{"compound": "bare Cu(111) surface", "system": "C atom (in C11H10Co2O5; bonded to O and Co, and to Cu of the surface; C-O 1.16 Å, C-Co 1.76 Å, C-surface Cu 2.19 Å; one of 2 alike) of the adsorbed product of the step CCTBA → CO* + C11H10Co2O5* (CCTBA dissociates at its Co-C bond), coverage 1.14 per nm²", "method": "r2SCAN ΔSCF on r2SCAN+rVV10 geometries", "remark": "not checked against measurements; the product may have lower forms", "core-level C 1s binding-energy shift (relative to C bonded to O and Co in gaseous CCTBA, a mean over 6 such atoms, after adding the adsorbate-free surface's work function) [eV]": -2.45, "initial-state part of the C 1s shift (relative to C bonded to O and Co in gaseous CCTBA, a mean over 6 such atoms, after adding the adsorbate-free surface's work function) [eV]": 0.05, "final-state (screening) part of the C 1s shift (relative to C bonded to O and Co in gaseous CCTBA, a mean over 6 such atoms, after adding the adsorbate-free surface's work function) [eV]": -2.50}
{"compound": "otherwise clean AlAs(001)-c(4×4)β", "system": "reaction C2H5* → H* + C2H4(g) (β-hydride elimination; the group's β H atom goes to the As atom that bore the alkyl) at the two atoms of one dimer (As-C2H5 and bare As), the dimer is the middle one of its block, 1.28 nm² cell", "method": "r2SCAN+rVV10", "remark": "not checked against measurements; other bonds change too; the surface rearranged as it relaxed", "barrier height with respect to the start of the path [eV]": 1.87, "reverse reaction barrier relative to the adsorbed product state [eV]": 0.55}
{"compound": "the aqueous reaction SiF3(Si(GeH3)2(SiH3)) + H2O2 → SiF3(OSi(GeH3)2(SiH3)) + H2O", "system": "undissociated molecules at 1 mol/L in pure water, no explicit solvent", "method": "PBE0-D3(BJ)/SMD//B3LYP-D4", "remark": "checked against only a few measurements", "Gibbs free energy of reaction at 25 °C [kJ/mol]": -476.7}
{"compound": "amorphous In-Zn-O with In:Zn = 1:5", "system": "O atom (bonded to 2 In and 2 Zn at 1.90 to 2.28 Å), defect-free, quenched sample 3", "method": "LAK on r2SCAN geometries", "remark": "such values missed their lab check; a learned potential made the glass", "C_Q (e²qQ/h) of ¹⁷O [MHz]": -2.60}
{"compound": "alpha-quartz SiO2", "space_group": "P3221", "system": "Al on Si's site next to Mg on Si's site, in its lowest form at each charge", "method": "DD-r2SCAN", "remark": "the pair may not be bound; not checked against measurements", "relaxation volume ΔV_rel of the -2 charge state, Fermi energy at the valence band edge [Å3]": 24.5, "relaxation volume in charge state -2 with the Fermi level at the conduction band minimum [Å3]": -16.8}
{"compound": "amorphous oxide with a metal composition of In:Ga:Zn = 1:2:1", "system": "O atom (bonded to 3 Ga; 3.88 Å from the defect) at an O vacancy holding two H (charge +2; as one H on metal and a hydroxyl; the missing O was bonded to 2 In, 1 Ga and 1 Zn; nearest metals Zn at 2.0 Å, In at 2.2 Å, In at 2.3 Å, Ga at 2.5 Å and In at 3.4 Å)", "method": "HSE06 on r2SCAN geometries", "remark": "such values missed their lab check; a learned potential made the glass", "C_Q (e²qQ/h) of ¹⁷O [MHz]": 4.50}
{"compound": "Si3N4(0001) (beta phase) with surface concentrations of 6.0 × 10¹⁴ F/cm² and 6.0 × 10¹⁴ NH/cm²", "system": "reaction Si* + F* + CF3COOH(g) → Si(CF3COO)* + HF(g) at a top Si atom (originally bonded to 3 N and 1 F), 1.50 nm² cell", "method": "r2SCAN+rVV10", "remark": "not checked against measurements", "ΔE_uptake of the ligand [eV]": 0.45}
{"compound": "gas-phase ion-pair formation e⁻ + Bi(NMe2)3 → Bi(NMe2)2⁻ + NMe2⁺ (rearranged) + e⁻", "method": "B2GP-PLYP-D3(BJ)//ωB97X-D3(BJ)", "remark": "not checked against measurements", "0 K thermochemical limit for the reaction [eV]": 6.47}
{"compound": "CrF3(01-12) at its fivefold site", "system": "reaction CrCl* + 2 F* → Cr vacancy + CrF2Cl(g) at a top Cr atom (originally bonded to 5 F), 1.27 nm² cell", "method": "r2SCAN+rVV10", "remark": "not checked against measurements; a state may be metastable; includes a rearrangement of the surface", "E_des of the etch product [eV]": 6.26}
{"compound": "bare hexagonal La2O3(0001)", "system": "ordered monolayer of the thiol C18H38S (R-SH → RS* + H*, R = octadecyl, H* on a surface anion), 3.74 molecules per nm², 2 per cell", "method": "optB88-vdW on rev-vdW-DF2 geometries", "remark": "this kind of calculation missed its lab check; such changes were mostly too negative; includes a rearrangement of the surface", "coating-induced vacuum level shift without band bending [eV]": -0.44}
{"compound": "second transition state in the aqueous cleavage of the Si-As bond of SiF3-AsH2 (a cluster model of arsenic-doped silicon) by OH⁻", "system": "3 further explicit waters, etchant at 1 mol/L, associative path; at this point: Si-As breaks", "method": "ωB97M-V/SMD//B3LYP-D4", "Wiberg bond order (WBO) of the silicon–arsenic bond to the leaving group": 0.15, "IAO charge on the central Si atom [e]": 2.06, "intrinsic atomic orbital (IAO) charge of the departing arsenic [e]": -0.65}
{"compound": "clean (10-10) surface of wurtzite ZnO", "system": "C atom (in C4H10AlO; bonded to 3 H and Al) of the adsorbed product of the step AlMe2(OiPr) → AlMe(OiPr)* + Me*, coverage 0.75 per nm²", "method": "r2SCAN on r2SCAN+rVV10 geometries", "remark": "the product may have lower forms", "C Bader charge (ground state) [e]": -0.71, "net Bader charge of the core-ionized carbon atom, core-hole charge included [e]": -1.36, "gain in QTAIM electron population of the adsorbate due to the core hole (exaggerates the charge transfer)": 0.16}
{"compound": "Zn in place of one Si atom 5.3 Å below the Si-terminated ZrSi2(021) surface", "system": "axes c < a < b", "method": "rev-vdW-DF2", "remark": "this method missed its lab check on pure metals", "Zn_Si defect formation energy with chemical potentials from solid Zn and solid Si [eV]": 0.74}
{"compound": "m-zirconia", "system": "Sr atom occupying a Zr lattice site complexed with a F atom occupying an O lattice site, in its lowest form at each charge", "method": "HSE06 hybrid DFT", "remark": "not checked against measurements", "relaxation volume ΔV_rel of the -1 charge state, Fermi energy at the valence band edge [Å3]": 12.6, "relaxation volume in charge state -1 with the Fermi level at the conduction band minimum [Å3]": 13.2, "biaxial strain coefficient of the formation energy ((001) plane, tensile strain positive) in charge state -1, Fermi energy at the valence-band maximum [meV/%]": -241, "∂E_form/∂ε for [100] uniaxial loading with free lateral relaxation, tensile strain positive, charge -1, Fermi energy at the VBM [meV/%]": -113}
{"compound": "tellurobismuthite (bismuth telluride)", "system": "Ta atom occupying a Bi lattice site", "method": "r2SCAN+rVV10", "Q_Bader(Ta), q = +2 [e]": 1.57, "Q_Bader(Ta), q = +1 [e]": 1.45, "Q_Bader(Ta), q = 0 [e]": 1.30}
{"compound": "the reaction Mo(C6H6)(CO)3* → Mo(cyclo[CCHCHCHCHCH])(CO)3* + H* on Mo(110) precovered with 9.1 CO per nm²", "system": "1.75 nm² cell", "method": "rev-vdW-DF2", "remark": "this method missed its lab check on clean surfaces' barriers; the barrier may be too high, as the path starts above the reactants' lowest state; any barrier to entering the layer is left out", "transition-state energy referenced to the vapor-phase reactant [eV]": -1.93}
{"compound": "hafnium diboride", "space_group": "P6/mmm", "system": "Cr impurity, rich limits set by the pure elements or spontaneous vacancies, ignoring other compounds", "method": "RPBE on r2SCAN geometries", "remark": "the same calculation in r2SCAN missed its lab check; may not be converged with the cell's size; this route is in doubt", "activation energy for Hf-vacancy-mediated diffusion at equilibrium under Hf-rich conditions, referenced to the most stable site [eV]": 9.48, "equilibrium activation energy Q for diffusion via Hf vacancies in the B-rich limit, measured from its lowest-energy site [eV]": 6.55}
{"compound": "the aqueous cleavage of the Si-P bond of Si(OH)3-PH2 (a cluster model of phosphorus-doped silicon) by water", "system": "3 further explicit waters, in pure water, associative path", "method": "PBE0-D3(BJ)/SMD//B3LYP-D4", "remark": "this method missed its lab check; the change with temperature is unreliable", "common logarithm of the transition-state theory (TST) rate per bond per second in pure water at 80 °C": -1.0, "common logarithm of the transition-state theory (TST) rate per bond per second in pure water at 160 °C": -0.2}
{"compound": "single oxygen adatom on a bare GaAs(110) surface", "method": "DFT (PBEsol)", "remark": "not checked against measurements", "adatom adsorption energy E_ads (gas-phase atom as zero, negative if bound) [eV]": -4.940}
{"compound": "gaseous InCl2(hmds)", "system": "name: (bis(trimethylsilyl)amido)dichloroindium", "method": "B2GP-PLYP-D3(BJ)//ωB97X-D3(BJ)", "remark": "not checked against measurements", "vertical ionization potential [eV]": 8.95, "IE_ad [eV]": 8.38, "vertical first electron affinity [eV]": 0.36, "adiabatic EA [eV]": 1.96, "first VDE of the corresponding monoanion [eV]": 3.17}
{"compound": "Si-Cl bond cleavage in Si(SiH3)3-Cl (cluster model of halogen-etched Si) by aqueous HF2⁻", "system": "2 further explicit waters, etchant at 1 mol/L, associative path", "method": "PBE0-D3(BJ)/SMD//B3LYP-D4", "remark": "this method missed its lab check; no saddle was found, so a constrained structure stands in for it", "Gibbs free energy of TS2 (Si–Cl bond cleavage) relative to the separated reactants at 25 °C [kJ/mol]": 0.0}
{"compound": "Cl_O in amorphous In-Ga oxide (In:Ga = 3:1)", "system": "at an O site originally bonded to Ga at 1.84 Å, Ga at 1.88 Å, In at 2.18 Å", "method": "DD-PBE0", "remark": "a learned potential made the glass; not checked against measurements; one site in one model", "Fermi level, counted upwards from the conduction band minimum, at which the ion takes two electrons and parts into a neutral O vacancy and a distant ion (charge +1) [eV]": 0.35}
{"compound": "reaction step RuCl4* + Al(CH3CH(CH2)CH3)2* → RuCl3* + Al(CH3CH(CH2)CH3)2Cl* on RuAl(110) with both Al and Ru in the terminating layer", "method": "r2SCAN+rVV10//rev-vdW-DF2", "remark": "this method puts whole depositions too far uphill; the slab's lower magnetic state isn't used", "reaction energy E_rxn, non-interacting separate adsorbates [eV]": 0.17}
{"compound": "H12Si108 model of a-Si:H with 10% H", "system": "reaction Si-H + HBr → Si-Br + H2 of one molecule with one Si-H bond, at one 1.5 Å bond picked as typical, with the attacked Si bonded to H at 1.50, Si at 2.33, Si at 2.35 and Si at 2.48 Å, and the leaving H to 1 Si", "method": "PBE0-D3(BJ) on r2SCAN+rVV10 geometries", "remark": "the same calculation in r2SCAN+rVV10 missed its lab check on reaction energies; a learned potential made the glass; some cells of the glass have a lower form", "E(reacted glass) + E(gas-phase by-product) − E(pristine glass) − E(gas-phase reactant) [eV]": -0.51}
{"compound": "first TS in OH⁻-mediated Si-Si bond cleavage of the silicon cluster Si(SiH3)2(OH)-SiH3 in water", "system": "4 further explicit waters, etchant at 1 mol/L, associative path; at this point: Si-O forms and H transfer", "method": "B3LYP-D4/C-PCM", "distance between the central Si and the leaving Si [angstrom]": 2.349, "imaginary frequency (absolute value) [cm⁻¹]": 783, "r(Si–O, forming) [angstrom]": 2.718, "∠(incoming group···central atom–leaving group) [deg]": 75}
{"compound": "Ni2Al3", "space_group": "P-3m1", "system": "substrate-free layer, 1.2 nm thick, parallel to the (11-20) plane, 6 atomic layers", "method": "PBEsol on rescaled r2SCAN geometries", "remark": "this method missed its lab check on elements' work functions", "workfunction ϕ [eV]": 4.78}
{"compound": "short-circuited W(110)/Hf0.5Zr0.5O2(001)/W(110) capacitor with a polar Pca2_1 film", "system": "8 cation planes thick, ordered alloy, bcc W strained to fit the film, abrupt single-domain model, polarization counted from cubic fluorite, with Ti in place of the metal of the electrode's first plane at its top interface, polarized toward the top interface", "method": "LDA on r2SCAN+rVV10 geometries", "remark": "the same calculation in HSE06 missed its lab check; a band edge is near the Fermi level in r2SCAN+rVV10, so carriers may spill into the film; electrons in the film probably pin an interface's barrier", "electron Schottky barrier height with polarization pointing away from the interface [eV]": 1.09, "E_C − E_F at the interface that the polarisation points towards [eV]": 0.23, "hole barrier height for polarization directed away from the interface [eV]": 2.88, "hole Schottky barrier height with polarization pointing toward the interface [eV]": 3.73}
{"compound": "reactant complex of the gas-phase protolysis Ta((CH3)3CN)(N(CH3)2)3 + CH3OH → Ta((CH3)3CN)(N(CH3)2)2(CH3O) + HN(CH3)2", "system": "singlet", "method": "ωB97X-D3(BJ)", "S_rel (298 K, 1 bar, separated reactants as zero) [J/(mol K)]": -149.4, "sum of Hirshfeld atomic charges Σq over the fragment from reactant 1 [e]": 0.06}
{"compound": "the aqueous equilibrium [Fe(NO3)(H2O)5]⁺ ⇌ [Fe(NO3)(OH)(H2O)4] + H⁺", "system": "ligand, in any protonation state: nitrate", "method": "r2SCAN-D4/SMD//B3LYP-D4 with 12 explicit outer waters", "remark": "the same calculation in ωB97M-V/SMD missed its lab check; the method's mean absolute error on like measurements is 2.6 log units", "acid dissociation constant (pKa) at 25 °C": 2.6}
{"compound": "a shorted capacitor of polar (Pca21) HfO2 (001) between Ti-ended TiN(111) electrodes", "system": "8 cation planes thick, rock-salt TiN strained to fit the film, abrupt single-domain model, polarization counted from cubic fluorite, with 1/2 O removed for each outermost cation at its top interface", "method": "RPBE on r2SCAN+rVV10 geometries", "remark": "not checked against measurements; electrons in the film probably pin an interface's barrier", "average electron barrier of the two contacts, poled up minus poled down [eV]": -0.53}
{"compound": "amorphous In-Ga-O with In:Ga = 1:2", "system": "O atom (bonded to 1 In and 2 Ga; 3.00 Å from the defect) at interstitial H (charge -1; as H on metal; nearest metals Ga at 1.6 Å, Ga at 2.2 Å, Ga at 2.6 Å, In at 2.8 Å and Ga at 3.1 Å)", "method": "HSE06 on r2SCAN geometries", "remark": "such values missed their lab check; a learned potential made the glass; usually not the lowest form at this charge", "C_Q (e²qQ/h) of ¹⁷O [MHz]": 5.49}
{"compound": "Ru(0001), with a quarter layer of O in hcp hollows (2×2)", "system": "band of the umbrella of CH3 bonded to Ru (one mode per cell) at the reacting site after the step InMe3 → InMe2* + Me*, 1.0 nm² cell", "method": "rev-vdW-DF2", "remark": "such values missed their lab check in r2SCAN+rVV10; the product may have lower forms", "harmonic normal-mode frequency [cm⁻¹]": 1066}